Ge(100)-(2×1), with one OH and one H on each dimer, and every OH on the same side of the row, surface Ge atom (bonded to O and 2 Ge, and to O of the adsorbate; 1.6 Å below the adsorbate-free surface's top heavy atom) beside reacted O2 (inserted into a surface Ge-Ge bond), coverage 0.78 per nm² / r2SCAN+rVV10 (remark: other products may be lower) / bond length Ge-O: 1.79 Å / shortest bond length Ge-Ge: 2.43 Å / longest bond length Ge-Ge: 2.44 Å / bond length Ge-O (to the adsorbate): 1.82 Å